Formula	Case	Functional	Remark	Local s spin magnetization inside the PAW sphere [electrons]	p-projected spin density integrated over the atomic PAW sphere [electrons]	d-orbital spin population in the atom's PAW sphere [electrons]
amorphous InGaZnO4 of low density (4.75 g/cm³)	In atom (neighbours O at 2.03, 2.08, 2.09 and 2.13 Å; nearest metal Zn at 3.26 Å; 5.42 Å from the defect) at an O vacancy holding one H (charge 0; as H on metal; the missing O was bonded to 2 In, 1 Ga and 1 Zn; nearest metals In at 1.9 Å, In at 2.5 Å, Zn at 2.6 Å, Ga at 2.9 Å and Zn at 3.4 Å)	HSE06 on r²SCAN geometries	a learned potential made the glass; it may ionize in a larger cell; this form is never the stable one in HSE06	0.004	0.001	0.000